Simulation summary

(010)-oriented TaNbP2 surface (No. 8), 8.3 Å film by DFT-r2SCAN (remark: doubtful: it includes the strain energy of another functional's geometry) -> specific surface energy 2.89 J/m2
TaWS4 (P-6m2) by SCAN -> density of electronic states g(E) within roughly 0.4 eV on either side of the Fermi level 0.336 states/eV per atom